Simulation summary

According to HSE06 ΔSCF on r2SCAN+rVV10 geometries, a surface Al atom (bonded to F and 4 O, and to F of the adsorbate; 1.6 Å below the adsorbate-free surface's top heavy atom) beside intact adsorbed ClF3 on amorphous Al2O3 with a surface fluorine density of 7.2 nm⁻² (coverage 0.90 per nm²) (remark: its lab check passed, but had no case like this; one small patch, and a learned potential made the glass; the surface is metastable, as it has a lower form; partly dissociated, with a bond stretched by over 18%; a bond of the surface opens) has a XPS chemical shift of Al 2p3/2 from the substrate component of 0.59 eV.